DFT results

cubic Bi1 F6 Pd1 in Fm-3m, No. 225 by r²SCAN => wavelength of the dip in R(λ) 720 nm, reflectance at the dip 1 %
rock-salt EuS in Fm-3m by r2SCAN+rVV10 => wavelength of the dip in R(λ) 570 nm, reflectance at the dip 13 %
Ti3TaAl2C2 in P3m1 by r²SCAN => wavelength of the dip in R(λ) 540 nm, reflectance at the dip 41 %
cubic O6 Te2 Tl1 in Fd-3m, No. 227 by r²SCAN => wavelength of the dip in R(λ) 560 nm, reflectance at the dip 1 %
rhombohedral Ag1 Rh2 Sc4 in R-3m, No. 166 by r²SCAN => wavelength of the dip in R(λ) 450 nm, reflectance at the dip 37 %
cubic Ba6 O8 U1 in Fm-3m, No. 225 by r2SCAN+U => wavelength of the dip in R(λ) 620 nm, reflectance at the dip 4 %
hexagonal Fe3 Ir1 Nb2 in P6_3/mmc, No. 194 by r²SCAN => wavelength of the dip in R(λ) 420 nm, reflectance at the dip 54 %
Y4CI5 in C2/m by r2SCAN+rVV10 => wavelength of the dip in R(λ) 440 nm, reflectance at the dip 17 %
CaY2Ag3In3 in Amm2 by r²SCAN => wavelength of the dip in R(λ) 490 nm, reflectance at the dip 48 %
Ti3NbAl3 in P63/m by r²SCAN => wavelength of the dip in R(λ) 520 nm, reflectance at the dip 53 %
hexagonal Ga3 La3 Ni2 in P-62m, No. 189 by r²SCAN => wavelength of the dip in R(λ) 510 nm, reflectance at the dip 52 %
tetragonal Sb1 Y1 Zr1 in P4/nmm, No. 129 by r2SCAN+rVV10 => wavelength of the dip in R(λ) 600 nm, reflectance at the dip 38 %
hexagonal Au1 Mg3 Rh2 Y3 in P-62m, No. 189 by r²SCAN => wavelength of the dip in R(λ) 400 nm, reflectance at the dip 54 %
orthorhombic C2 Ni4 Sr1 in Cmmm, No. 65 by r²SCAN => wavelength of the dip in R(λ) 570 nm, reflectance at the dip 44 %
hexagonal Al1 C2 Ge1 Ta4 in P-6m2, No. 187 by r²SCAN => wavelength of the dip in R(λ) 500 nm, reflectance at the dip 42 %
monoclinic Cu2 H1 Se2 in C2/m, No. 12 by r2SCAN+rVV10 => wavelength of the dip in R(λ) 610 nm, reflectance at the dip 10 %
Ba3Sn2Bi2 in C2/m by r2SCAN+rVV10 => wavelength of the dip in R(λ) 420 nm, reflectance at the dip 40 %
cubic Cu7 Hf6 Zn16 in Fm-3m, No. 225 by r²SCAN => wavelength of the dip in R(λ) 550 nm, reflectance at the dip 54 %
tetragonal In5 Mg1 Rh1 in P4/mmm, No. 123 by r²SCAN => wavelength of the dip in R(λ) 400 nm, reflectance at the dip 63 %
rhombohedral Ga2 In1 Sr4 in R-3m, No. 166 by r²SCAN => wavelength of the dip in R(λ) 650 nm, reflectance at the dip 57 %
tetragonal In2 La1 Mg2 in P4/nmm, No. 129 by r²SCAN => wavelength of the dip in R(λ) 390 nm, reflectance at the dip 54 %
hexagonal Gd1 Pt2 Sn1 in P6_3/mmc, No. 194 by r²SCAN => wavelength of the dip in R(λ) 500 nm, reflectance at the dip 35 %
Ba2AuZn4Al3 in P-4m2 by r²SCAN => wavelength of the dip in R(λ) 390 nm, reflectance at the dip 51 %
LaScRuGe2 in I-4m2 by r²SCAN => wavelength of the dip in R(λ) 440 nm, reflectance at the dip 45 %
tetragonal Ca3 Hg2 In1 in P4/mmm, No. 123 by r²SCAN => wavelength of the dip in R(λ) 490 nm, reflectance at the dip 51 %
FeCo2 in Cmcm by r²SCAN => wavelength of the dip in R(λ) 530 nm, reflectance at the dip 51 %
hexagonal Ag1 Lu1 Si1 in P-62m, No. 189 by r²SCAN => wavelength of the dip in R(λ) 570 nm, reflectance at the dip 46 %
orthorhombic Au1 Cu1 Rh1 Zn1 in Pmmm, No. 47 by r²SCAN => wavelength of the dip in R(λ) 440 nm, reflectance at the dip 49 %
Sr3Zn2Si3 in Cmcm by r²SCAN => wavelength of the dip in R(λ) 720 nm, reflectance at the dip 41 %
hexagonal La5 O1 Si3 in P6_3/mcm, No. 193 by r²SCAN => wavelength of the dip in R(λ) 710 nm, reflectance at the dip 38 %
Pd2Au4Bi3 in C2/m by r²SCAN => wavelength of the dip in R(λ) 650 nm, reflectance at the dip 57 %
LaRuPd2Al4 in R-3m by r²SCAN => wavelength of the dip in R(λ) 670 nm, reflectance at the dip 48 %